Computed values

Within BEEF-vdW on rescaled rev-vdW-DF2 geometries, subsurface N_i in Rh(111) (1.8 N atoms/nm², most stable site 2.15 to 4.3 Å deep) (remark: the same calculation in rev-vdW-DF2 missed its lab check on pure metals) is found to have an E_abs(N) vs. NH3(g) − 3/2 H2(g) (exothermic if < 0) of 2.66 eV and an E_rel with respect to N_ads of 2.11 eV. atomic carbon incorporated interstitially just below the Al-terminated (100) facet of RuAl (1.4 C atoms/nm², most stable site 2.15 to 4.3 Å deep) was studied in rev-vdW-DF2 (remark: this method missed its lab check on pure metals), where its ΔE_abs of C vs. gas-phase CH4 − 2 H2 (negative = exothermic) equals 2.30 eV and its E_rel with respect to C_ads equals -0.14 eV.